Calculated properties

When substitutional Ti on the Al site at the Σ5 (210)[001] symmetric tilt grain boundary in L1₂-ordered Al₃Sc (on the most open Al site of the GB, 1 solute/1.12 nm²) is calculated with r2SCAN meta-GGA (remark: not checked against measurements), the segregation energy from a substitutional site in bulk Al3Sc (negative if bound) is -0.29 eV. When the transition state of the gas-phase abstraction Ru(cymene)(chd) + H → Ru(cyclo[C(C(CH3)2)CHCHC(CH3)CHCH])(chd) + H2 (doublet path; chd: 1,3-cyclohexadiene, cymene: p-cymene) is calculated with ωB97X-D3(BJ), the C-H distance (breaking bond) is 1.29 Å, the C-H Mayer bond order (breaking bond) is 0.53, the H-H distance (forming bond) is 1.00 Å and the H-H Mayer bond order (forming bond) is 0.44. When bis(ethylcyclopentadienyl)ruthenium adsorbed on a full inhibitor layer of butylphosphonic acid (bound by BuPO3H2 + OH* → PC4H10O3* + H2O; 5.4 per nm²) on amorphous Al₂O₃ film surface with an areal OH density of 7.2/nm² (surface cell area 1.11 nm²) is calculated with transition-state theory on optB88-vdW//r2SCAN+rVV10 (remark: not checked against measurements; one patch of a glass that a learned potential made; the reference layer relaxed to a lower form; the slab has a lower form; with estimated vibrations), the Arrhenius activation energy of molecular desorption (250 °C) is 0.88 eV, the log10 of the rate constant of molecular desorption in s⁻¹ (150 °C) is 7.8, the log10 of the rate constant of molecular desorption in s⁻¹ (250 °C) is 9.8 and the log10 of the rate constant of molecular desorption in s⁻¹ (350 °C) is 11.1. When the reaction Hf(NMe2)4 → C8H23HfN4* + H* (by C-H scission; Hf(NMe2)4 = tetrakis(dimethylamido)hafnium) at a full inhibitor layer of methoxytrimethylsilane (bound by SiMe3(OMe) → SiC4H11O* + ½ H2; 2.5 per nm²), less one molecule per cell, on bare Ru(0001) surface (10 Pa gas pressure, 1.57 nm² cell) is calculated with transition-state theory on rev-vdW-DF2//r2SCAN+rVV10 (remark: not checked against measurements; a higher saddle may lie on the way; an unconfirmed saddle; the inhibitors move aside, over an unknown barrier; with estimated vibrations), the Arrhenius activation energy of the reaction from the adsorbed state (250 °C) is 0.26 eV, the log10 of the rate constant of the reaction from the adsorbed state in s⁻¹ (250 °C) is 10.6 and the log10 of the reaction probability per collision (250 °C) is -3.2. When the gas-phase reaction RhI3 + H2 → RhHI2 + HI is calculated with ωB97M(2)//PBE0-D3(BJ) (remark: not checked against measurements; a ground state's spin is unsure), the reaction enthalpy at 298 K is 63.5 kJ/mol. We ran r2SCAN+rVV10 on SiH₂I₂ on amorphous SiO₂ with 4.1 OH/nm² (coverage 0.69 × 10¹⁴ cm⁻², molecular state) (remark: one small patch, and a learned potential made the glass; the surface is metastable, as it has a lower form) and found that its deformation energy of the surface is 0.09 eV, its deformation energy of the adsorbate is 0.03 eV, its interaction energy of the deformed adsorbate and surface is -0.82 eV, its nonlocal dispersion term of the adsorption energy is -0.39 eV, its zero-point energy change on adsorption is 0.01 eV and its highest harmonic wavenumber of the adsorbate is 2294 cm-1. When a C–H defect pair (C_Si–Hᵢ) in β-Si₃N₄ (total magnetization (μB): 0 for q = +1, 1 for q = 0) is calculated with HSE06 hybrid DFT (remark: one charge is never the lowest (negative U)), the mass-weighted displacement ΔQ between the charge states (+1/0) is 1.38 amu^½ Å and the largest displacement of an atom between the charge states (+1/0) is 0.86 Å. We ran transition-state theory on rev-vdW-DF2//r2SCAN+rVV10 on (tert-butyl)phosphine adsorbed on bare Si(100) slab with buckled Si–Si dimers in p(2×2) periodicity (10 Pa gas pressure, 1.18 nm² cell) (remark: this method missed its lab check on desorption) and found that its log10 of the equilibrium fractional coverage by the intact molecule, ignoring reactions (250 °C) is 0.0. When the gas-phase dissociative electron attachment e⁻ + Rh(MeCp) → Rh + MeCp⁻ is calculated with r2SCAN-D4//ωB97X-D3(BJ) (remark: not checked against measurements; a ground state's spin is unsure; an atom's spin-orbit lowering may be too small), the thermochemical threshold energy at 0 K is 1.52 eV. When the reaction Mo(C6H6)2* → Mo(cyclo[CCHCHCHCHCH])(C6H6)* + H* on Mo/N-terminated β-Mo2N(001) is calculated with rev-vdW-DF2, the C-H distance in the transition state (breaking bond) is 1.56 Å, the magnitude of the transition state's imaginary frequency (rigid slab) is 948 cm-1, the net Bader charge on the adsorbate in the transition state is -0.76 e and the zero-point correction to the forward barrier is -0.12 eV. When a substitutional C impurity at the O site (C_O) in α-SnO (best-case growth conditions for incorporation, μ_C = 0 eV and μ_O = -2.93 eV with the elemental standard states as zero) is calculated with r2SCAN+rVV10 with HSE06 band edges (remark: an unsure finite-size correction; not checked against measurements), the formation energy with Fermi level at valence band top (charge -1) is 3.53 eV, the formation energy with Fermi level at valence band top (charge -2) is 3.72 eV and the formation energy with Fermi level in mid gap is 3.39 eV. When w-Al₀.₈₃Sc₀.₁₇N:La with La at 4.17% of cation sites (zero pressure, single Al₃₈Sc₈La₂N₄₈ SQS realization, uniform (no nucleation or domain walls) switching through the layered hexagonal structure) is calculated with r2SCAN+rVV10 (remark: not checked against measurements), the switching barrier is 207.2 meV per formula unit, the energy of the reversed state relative to the start, with the dopants left in place is 0.5 meV per formula unit and the spontaneous polarization (half the charge switched along c) is 121.2 μC/cm². We ran one-shot HSE06 on r2SCAN+rVV10 orbitals and geometries on a free-standing (011) film of 4 cation layers cut from monoclinic (P21/c) HfO2 (bare) (remark: not checked against measurements) and found that its surface energy (mean of both faces) is 1.54 J/m2 and its energy relative to the bulk monoclinic (P21/c) phase is 896.4 meV per cation. When the gas-phase reaction Mn(SiH3)(CO)5 → Mn(SiH3)(CO)4 + CO is calculated with PBE0-D3(BJ) (remark: this method missed its lab check), the bond dissociation enthalpy at 298 K is 191.0 kJ/mol and the reaction entropy at 298 K and 1 bar is 152 J/(mol K). We ran optB88-vdW//rev-vdW-DF2 on the reaction MoI4(g) + 6 SiH2I2(g) → MoSi2(s) + 4 SiI4(g) + 6 H2(g) (remark: this method missed its lab check, putting depositions too far uphill) and found that its electronic reaction energy is -2.86 eV, its reaction free energy with each gas at 1 bar (200 °C) is -3.74 eV, its reaction free energy with each gas at 1 bar (300 °C) is -3.88 eV and its reaction free energy with each gas at 1 bar (400 °C) is -4.04 eV. We ran ωB97X-D3(BJ) (ωB97X-V for some structures) on the vapor-phase conversion of MoCl₅ and SiH₂Cl₂ into MoHCl₄ and SiHCl₃ by exchange of ligands and found that its activation entropy at 298 K and 1 bar (from separated reactants, doublet path) is -181.1 J/(mol K) and its zero-point contribution to the activation enthalpy (from separated reactants, doublet path) is 2.8 kJ/mol.